Computed values

the gas-phase dissociation C2F5CH=CH2⁺ → CF3CF2CHCH⁺ (rearranged) + H (parent molecule: 3,3,4,4,4-pentafluoro-1-butene) was studied in ωB97M-V//ωB97X-D3(BJ) (remark: not checked against measurements), where its fragmentation energy at 0 K equals 2.28 eV.
Within ωB97M-V//ωB97X-D3(BJ), the gas-phase dissociation IrCp(C2H4)2⁺ → Ir(C2H4)2 + Cp⁺ (remark: not checked against measurements) is found to have a fragmentation energy at 0 K of 5.07 eV.
the gas-phase dissociation CMe⁻ → C⁻ + CH3 was studied in ωB97M-V//ωB97X-D3(BJ) (remark: not checked against measurements), where its fragmentation energy at 0 K equals 2.92 eV.
Within ωB97M-V//ωB97X-D3(BJ), the fragmentation pathway [AsF2Br]⁺ → AsFBr + [F]⁺ (gas phase) (remark: not checked against measurements) is found to have a fragmentation energy at 0 K of 11.06 eV.
Within ωB97M-V//ωB97X-D3(BJ), the gas-phase dissociation AuCl(N2)⁻ (in loosely held pieces) → AuCl⁻ + N2 (remark: not checked against measurements) is found to have a fragmentation energy at 0 K of 0.07 eV.
Within ωB97M-V//ωB97X-D3(BJ), the dissociation of B(SiH3)Cl2⁺ into BCl2⁺ and SiH3 in the gas phase (remark: not checked against measurements) is found to have a fragmentation energy at 0 K of 1.24 eV.
the gas-phase dissociation Ru(allyl)Br(CO)3⁻ (rearranged) → Ru(allyl)(CO)3⁻ + Br was studied in ωB97M-V//ωB97X-D3(BJ) (remark: not checked against measurements), where its fragmentation energy at 0 K equals 2.13 eV.
Within ωB97M-V//ωB97X-D3(BJ), the gas-phase dissociation GeMe3⁻ → GeMe2⁻ + CH3 (remark: not checked against measurements) is found to have a fragmentation energy at 0 K of 2.76 eV.
the gas-phase dissociation ZnMe(SH)⁻ → Zn(SH)⁻ + CH3 was studied in ωB97M-V//ωB97X-D3(BJ) (remark: not checked against measurements), where its fragmentation energy at 0 K equals 1.41 eV.
Within ωB97M-V//ωB97X-D3(BJ), the unimolecular decomposition SiCl2(SH)⁻ → Cl + SiCl(SH)⁻ in vacuum (remark: not checked against measurements) is found to have a fragmentation energy at 0 K of 4.62 eV.
Within ωB97M-V//ωB97X-D3(BJ), the gas-phase dissociation C6H5Br⁺ → C6H4Br⁺ (SMILES Brc1[c]cccc1) + H (parent molecule: bromobenzene) (remark: not checked against measurements) is found to have a fragmentation energy at 0 K of 4.47 eV.
Within ωB97M-V//ωB97X-D3(BJ), the gas-phase dissociation InMe2⁻ → InMe + CH3⁻ (remark: not checked against measurements) is found to have a fragmentation energy at 0 K of 2.29 eV.
the gas-phase dissociation MeNH2⁺ → CH3⁺ + NH2 (parent molecule: methylamine) was studied in ωB97M-V//ωB97X-D3(BJ) (remark: not checked against measurements), where its fragmentation energy at 0 K equals 4.40 eV.
the gas-phase dissociation Rh(SiH3)(CO)⁻ → Rh(SiH3)⁻ + CO was studied in ωB97M-V//ωB97X-D3(BJ) (remark: not checked against measurements), where its fragmentation energy at 0 K equals 1.99 eV.
Within ωB97M-V//ωB97X-D3(BJ), the gas-phase dissociation GaMeCl⁺ → GaMe⁺ + Cl (remark: not checked against measurements) is found to have a fragmentation energy at 0 K of 3.75 eV.
the gas-phase dissociation Ni(CO)3(PMe3)⁻ → Ni(CO)2(PMe3)⁻ + CO was studied in ωB97M-V//ωB97X-D3(BJ) (remark: not checked against measurements; the double hybrid and the other functionals disagree; the ion is at best metastable; a dipole-bound anion wouldn't show in this basis), where its fragmentation energy at 0 K equals 0.29 eV.
Within ωB97M-V//ωB97X-D3(BJ), the breakup of the free negative ion SiFI⁻ into SiF and I⁻ fragments (remark: not checked against measurements) is found to have a fragmentation energy at 0 K of 1.23 eV.
Within ωB97M-V//ωB97X-D3(BJ), the gas-phase dissociation GeClBr⁻ → GeCl + Br⁻ (remark: not checked against measurements) is found to have a fragmentation energy at 0 K of 1.67 eV.
the gas-phase dissociation HfH(vinyl)3⁻ (rearranged) → Hf(vinyl)3⁻ + H was studied in ωB97M-V//ωB97X-D3(BJ) (remark: not checked against measurements), where its fragmentation energy at 0 K equals 3.35 eV.
Within ωB97M-V//ωB97X-D3(BJ), the gas-phase dissociation Zr(OtBu)3⁺ → Zr(OtBu)2 + OtBu⁺ (rearranged) (remark: not checked against measurements; spin-contaminated) is found to have a fragmentation energy at 0 K of 5.51 eV.
Within ωB97M-V//ωB97X-D3(BJ), the fragmentation pathway [C2F3]⁺ → C2F2 + [F]⁺ (gas phase) (parent molecule: trifluorovinyl radical) (remark: not checked against measurements; a ground state's spin is unsure) is found to have a fragmentation energy at 0 K of 10.73 eV.
Within ωB97M-V//ωB97X-D3(BJ), the gas-phase dissociation TaCl4(O2CH)⁺ → TaCl3(O2CH)⁺ + Cl (remark: not checked against measurements) is found to have a fragmentation energy at 0 K of 0.63 eV.
the unimolecular decomposition ReO2Cl⁻ → Cl + ReO2⁻ in vacuum was studied in ωB97M-V//ωB97X-D3(BJ) (remark: not checked against measurements), where its fragmentation energy at 0 K equals 4.70 eV.
the gas-phase reaction CrBr⁻ → Cr⁻ + Br was studied in ωB97M-V//ωB97X-D3(BJ) (remark: not checked against measurements; includes a large, rough spin-orbit shift; a ground state's spin is unsure), where its fragmentation energy at 0 K equals 3.86 eV.